{"formula": "PbPtS3Te", "sg": "P3m1", "xc": "rVV10", "elastic tensor component C33 [GPa]": 44.57, "elastic tensor component C44 [GPa]": 3.58, "ν_H": 0.374}
{"formula": "IrNiGe", "sg": "P4/nmm", "xc": "GGA-PBEsol", "elastic tensor component C33 [GPa]": 371.0, "elastic tensor component C44 [GPa]": 10.34, "orientationally averaged unscreened plasma frequency [eV]": 3.562, "Drude plasma frequency for light polarized in the basal plane [eV]": 3.430, "c-axis unscreened plasma energy [eV]": 3.812, "direction-averaged ρλ [10⁻¹⁶ Ω m²]": 10.67}
{"formula": "W2Ru3Al", "sg": "P4/mmm", "xc": "HSE", "elastic tensor component C33 [GPa]": 397.4, "elastic tensor component C44 [GPa]": 157.9, "ν_H": 0.315, "longitudinal acoustic velocity (polycrystalline average) [km s⁻¹]": 5.795, "transverse acoustic velocity v_T in polycrystalline form [km s⁻¹]": 3.014, "θ_D from the mean sound velocity [K]": 415.9}
{"formula": "SrLa2SnO6", "sg": "R3", "xc": "GGA-PBEsol", "elastic tensor component C33 [GPa]": 103.8, "elastic tensor component C44 [GPa]": 46.55, "ν_H": 0.315, "longitudinal acoustic velocity (polycrystalline average) [km s⁻¹]": 5.134, "transverse acoustic velocity v_T in polycrystalline form [km s⁻¹]": 2.668, "θ_D from the mean sound velocity [K]": 356.2}
{"formula": "Hf2Sn", "sg": "I4/mcm", "xc": "GGA-PBEsol", "elastic tensor component C33 [GPa]": 239.4, "elastic tensor component C44 [GPa]": 75.86, "ν_H": 0.273, "longitudinal acoustic velocity (polycrystalline average) [km s⁻¹]": 4.155, "transverse acoustic velocity v_T in polycrystalline form [km s⁻¹]": 2.321, "θ_D from the mean sound velocity [K]": 276.3}
{"formula": "Ge2O3", "sg": "R-3", "xc": "rVV10", "elastic tensor component C33 [GPa]": 31.05, "elastic tensor component C44 [GPa]": 7.82, "highest Γ-point phonon frequency of the simulation cell [cm⁻¹]": 645.3, "ν_H": 0.272}
{"formula": "NbMoSi", "sg": "P-62m", "xc": "GGA-PBEsol", "elastic tensor component C33 [GPa]": 341.9, "elastic tensor component C44 [GPa]": 143.9, "ν_H": 0.278, "longitudinal acoustic velocity (polycrystalline average) [km s⁻¹]": 7.045, "transverse acoustic velocity v_T in polycrystalline form [km s⁻¹]": 3.905, "θ_D from the mean sound velocity [K]": 523.8}
{"formula": "CaRh4P3", "sg": "P4/mmm", "xc": "GGA-PBEsol", "elastic tensor component C33 [GPa]": 291.4, "elastic tensor component C44 [GPa]": 74.85, "ν_H": 0.280, "longitudinal acoustic velocity (polycrystalline average) [km s⁻¹]": 6.243, "transverse acoustic velocity v_T in polycrystalline form [km s⁻¹]": 3.451, "θ_D from the mean sound velocity [K]": 467.2}
{"formula": "Zr2S", "sg": "P63/mmc", "xc": "GGA-PBEsol", "elastic tensor component C33 [GPa]": 271.3, "elastic tensor component C44 [GPa]": 76.70, "ν_H": 0.287, "longitudinal acoustic velocity (polycrystalline average) [km s⁻¹]": 5.959, "transverse acoustic velocity v_T in polycrystalline form [km s⁻¹]": 3.258, "θ_D from the mean sound velocity [K]": 400.4}
{"formula": "Ba4N2HI", "sg": "R-3m", "xc": "GGA-PBEsol", "elastic tensor component C33 [GPa]": 62.85, "elastic tensor component C44 [GPa]": 19.80, "ν_H": 0.283, "longitudinal acoustic velocity (polycrystalline average) [km s⁻¹]": 3.399, "transverse acoustic velocity v_T in polycrystalline form [km s⁻¹]": 1.871, "θ_D from the mean sound velocity [K]": 207.8}
{"formula": "V6CO2", "sg": "P-31m", "xc": "GGA-PBEsol", "elastic tensor component C33 [GPa]": 376.2, "elastic tensor component C44 [GPa]": 135.7, "ν_H": 0.323, "longitudinal acoustic velocity (polycrystalline average) [km s⁻¹]": 7.983, "transverse acoustic velocity v_T in polycrystalline form [km s⁻¹]": 4.082, "θ_D from the mean sound velocity [K]": 623.4}
{"formula": "Hf2ZrTaN4", "sg": "P3m1", "xc": "GGA-PBEsol", "elastic tensor component C33 [GPa]": 558.0, "elastic tensor component C44 [GPa]": 138.9, "ν_H": 0.256, "longitudinal acoustic velocity (polycrystalline average) [km s⁻¹]": 6.415, "transverse acoustic velocity v_T in polycrystalline form [km s⁻¹]": 3.673, "θ_D from the mean sound velocity [K]": 542.6}
{"formula": "V3HfCN3", "sg": "I4mm", "xc": "GGA-PBEsol", "elastic tensor component C33 [GPa]": 516.9, "elastic tensor component C44 [GPa]": 121.4, "ν_H": 0.272, "longitudinal acoustic velocity (polycrystalline average) [km s⁻¹]": 7.830, "transverse acoustic velocity v_T in polycrystalline form [km s⁻¹]": 4.382, "θ_D from the mean sound velocity [K]": 688.2}
{"formula": "ZnPb2Se3", "sg": "P-3m1", "xc": "GGA-PBEsol", "elastic tensor component C33 [GPa]": 91.81, "elastic tensor component C44 [GPa]": 26.88, "ν_H": 0.382, "longitudinal acoustic velocity (polycrystalline average) [km s⁻¹]": 3.190, "transverse acoustic velocity v_T in polycrystalline form [km s⁻¹]": 1.396, "θ_D from the mean sound velocity [K]": 161.1}
{"formula": "YAu5", "sg": "P6/mmm", "xc": "HSE", "elastic tensor component C33 [GPa]": 188.1, "elastic tensor component C44 [GPa]": 16.53, "ν_H": 0.395, "longitudinal acoustic velocity (polycrystalline average) [km s⁻¹]": 3.319, "transverse acoustic velocity v_T in polycrystalline form [km s⁻¹]": 1.380, "θ_D from the mean sound velocity [K]": 170.2}
{"formula": "TiPd5Zn", "sg": "P4/mmm", "xc": "GGA-PBEsol", "elastic tensor component C33 [GPa]": 186.3, "elastic tensor component C44 [GPa]": 92.16, "ν_H": 0.327, "longitudinal acoustic velocity (polycrystalline average) [km s⁻¹]": 4.966, "transverse acoustic velocity v_T in polycrystalline form [km s⁻¹]": 2.519, "θ_D from the mean sound velocity [K]": 339.8}